1. Sc-doped, O-deficient tetragonal HfO<sub>2</sub> (P42/nmc) with Sc on 6.25% of cation sites and compensating vacancies on 1.56% of O sites, clamped to the polar phase's (111) plane at -3% biaxial strain, in its own lowest orientation, one quasi-random Hf30Sc2O63 cell: DFT (PBEsol) (remark: the same calculation in r2SCAN+rVV10 missed its lab check; the tetragonal cell is distorted, and is tetragonal only on average) ΔE relative to the polar Pca2_1 film -35.1 meV per formula unit
2. barium-doped Hf<sub>0.5</sub>Zr<sub>0.5</sub>O<sub>2</sub> in the polar Pca2_1 phase, Ba on 3.12% of cation sites with compensating V_O on 1.56% of O sites, clamped to the polar phase's (001) plane at -1% biaxial strain, in its own lowest orientation, one quasi-random Zr16Hf15BaO63 cell: DFT (r2SCAN) (remark: not checked against measurements) ΔE relative to the polar Pca2_1 film 0.0 meV per formula unit
3. antipolar orthorhombic (Pbca) Hf0.5Zr0.5O2 with Lu on 6.25% of the cation sites and compensating vacancies on 1.56% of the O sites, clamped to the polar phase's (111) plane at -2% biaxial strain, in its own lowest orientation, one quasi-random Hf15Zr15Lu2O63 cell: r²SCAN+rVV10 (remark: not checked against measurements) ΔE relative to the polar Pca2_1 film -15.4 meV per formula unit
4. Be-doped, O-deficient tetragonal Hf<sub>0.5</sub>Zr<sub>0.5</sub>O<sub>2</sub> (P42/nmc) with Be on 3.12% of cation sites and compensating vacancies on 1.56% of O sites, clamped to the polar phase's (111) plane at -2% biaxial strain, in its own lowest orientation, one quasi-random Zr16Hf15BeO63 cell: DFT (r2SCAN) (remark: the same calculation in r2SCAN+rVV10 missed its lab check; the tetragonal cell is distorted, and is tetragonal only on average) ΔE relative to the polar Pca2_1 film -3.3 meV per formula unit
5. Ba-doped, O-deficient tetragonal ZrO<sub>2</sub> (P42/nmc) with Ba on 6.25% of cation sites and compensating vacancies on 3.12% of O sites, clamped to the polar phase's (001) plane at -2% biaxial strain, in its own lowest orientation, one quasi-random Zr30Ba2O62 cell: HSE06 on r²SCAN+rVV10 geometries (remark: the same calculation in r2SCAN+rVV10 missed its lab check; the tetragonal cell is distorted, and is tetragonal only on average) ΔE relative to the polar Pca2_1 film -9.7 meV per formula unit
6. monoclinic (P21/c) ZrO2 with Be on 3.12% of the cation sites and compensating vacancies on 1.56% of the O sites, clamped to the polar phase's (001) plane at +2% biaxial strain, in its own lowest orientation, one quasi-random Zr31BeO63 cell: r²SCAN+rVV10 (remark: not checked against measurements) ΔE relative to the polar Pca2_1 film -71.2 meV per formula unit
7. La,Nb co-doped antipolar orthorhombic Pbca HfO<sub>2</sub> with 6.25% La and 6.25% Nb on the cation sites, clamped to the polar phase's (001) plane at -2% biaxial strain, in its own lowest orientation, one quasi-random Hf28La2Nb2O64 cell: r²SCAN+rVV10 (remark: not checked against measurements) ΔE relative to the polar Pca2_1 film -46.4 meV per formula unit
8. orthorhombic antipolar ZrO<sub>2</sub> (space group No. 61, Pbca) containing cerium on 12.5% of its cation sites, clamped to the polar phase's (001) plane at 0% biaxial strain, in its own lowest orientation, one quasi-random Zr28Ce4O64 cell: DFT (r2SCAN) (remark: not checked against measurements) ΔE relative to the polar Pca2_1 film 0.6 meV per formula unit
9. magnesium-doped Hf<sub>0.5</sub>Zr<sub>0.5</sub>O<sub>2</sub>, antipolar orthorhombic phase (Pbca), 3.12% of cation sites doped, 1.56% of oxygen sites vacant as compensation, clamped to the polar phase's (001) plane at +3% biaxial strain, in its own lowest orientation, one quasi-random Zr16Hf15MgO63 cell: DFT (PBEsol) (remark: not checked against measurements) ΔE relative to the polar Pca2_1 film -25.6 meV per formula unit
10. Al-substituted m-phase HfO<sub>2</sub> (P21/c) with an Al cation fraction of 12.5% and a compensating O-vacancy fraction of 3.12%, clamped to the polar phase's (111) plane at -2% biaxial strain, in its own lowest orientation, one quasi-random Hf28Al4O62 cell: r²SCAN+rVV10 (remark: not checked against measurements; a more distorted form of the stress-free polar phase is lower) ΔE relative to the polar Pca2_1 film -53.9 meV per formula unit
11. monoclinic (P21/c) ZrO2, clamped to the polar phase's (101) plane at +1% biaxial strain, in its own lowest orientation: DFT (PBEsol) (remark: not checked against measurements) ΔE relative to the polar Pca2_1 film 67.2 meV per formula unit
12. Y-substituted m-phase ZrO<sub>2</sub> (P21/c) with an Y cation fraction of 12.5% and a compensating O-vacancy fraction of 3.12%, clamped to the polar phase's (111) plane at +2% biaxial strain, in its own lowest orientation, one quasi-random Zr28Y4O62 cell: HSE06 on r²SCAN+rVV10 geometries (remark: not checked against measurements; the polar phase is strongly distorted; a more distorted form of the stress-free polar phase is lower) ΔE relative to the polar Pca2_1 film -12.2 meV per formula unit